Crystal; Space group; Case; Method; Remark; Result
NaSbSTe; Pmm2; at 6 GPa; r²SCAN+D3(BJ)-ATM; doubtful; N(E) within ~0.4 eV of E_F 0.175 states/eV per atom
ordered Hf0.25Ti0.75Se2; Cmmm; using the HfZr3Se8 cell parameters; vdW-DF2; doubtful; "N(E) within ~0.4 eV of E_F 0.657 states/eV per atom; degree of spin polarisation around E_F 55.30 %"
Ti5TaC6; C2/m; -; DFT (PBEsol); -; N(E) within ~0.4 eV of E_F 0.209 states/eV per atom
Hf3Al3C5; P63/mmc; -; revPBE; -; N(E) within ~0.4 eV of E_F 0.083 states/eV per atom
Na2Mn2PAs; P4mm; spins ferromagnetic; revPBE; -; "N(E) within ~0.4 eV of E_F 0.566 states/eV per atom; degree of spin polarisation around E_F -17.72 %; maximum local spin moment 1.587 μB"
Hf3Ti2MoN6; Pm; -; r2SCAN meta-GGA; -; N(E) within ~0.4 eV of E_F 0.357 states/eV per atom
VW2NbS8; P3m1; -; PBE+D3(BJ); doubtful: the average over energy may be far from the value at the Fermi level itself, and can even change the other way; "N(E) within ~0.4 eV of E_F 0.302 states/eV per atom; degree of spin polarisation around E_F -14.05 %"
manganese tungstate; Cmmm; spin-restricted; WC; -; N(E) within ~0.4 eV of E_F 0.766 states/eV per atom
Ni7Si4; P-6m2; +1.5% biaxial strain in the (0001) plane; SCAN; -; N(E) within ~0.4 eV of E_F 0.478 states/eV per atom
ordered Sn0.25Si1.75C; P3m1; -; GFN1-xTB (tight binding); -; N(E) within ~0.4 eV of E_F 0.222 states/eV per atom
CoNiO2; P2/m; -2% isotropic strain within the (010) plane; DFT (PBE); doubtful: the run may have ended in a false, metastable or unconverged electronic or spin state; "N(E) within ~0.4 eV of E_F 0.870 states/eV per atom; maximum local spin moment 2.400 μB; strain energy E_s 6.949 meV per atom"
Al4HfZrC5; R3m; -3% isotropic strain within the (0001) plane; DFT (PBEsol); -; "N(E) within ~0.4 eV of E_F 0.154 states/eV per atom; strain energy E_s 33.92 meV per atom; mean in-plane normal stress in the tension-positive convention -16.14 GPa"
Hf2ZrV2Se10; R3m; -; DFT (PBEsol); doubtful: the average over energy may be far from the value at the Fermi level itself, and can even change the other way; N(E) within ~0.4 eV of E_F 0.460 states/eV per atom
TiCr2NbO8; Cmmm; under 4 GPa pressure; DFT (PBE); -; "N(E) within ~0.4 eV of E_F 0.245 states/eV per atom; degree of spin polarisation around E_F 99.13 %; maximum local spin moment 2.393 μB"
CaCdZn10; P6/mmm; uniaxial strain ∥ [11-20]: +3.6%; DFT-LDA; -; N(E) within ~0.4 eV of E_F 0.328 states/eV per atom
CuFeSeTe; Pmm2; -0.8% isotropic strain within the (001) plane; rev-vdW-DF2; doubtful; N(E) within ~0.4 eV of E_F 0.431 states/eV per atom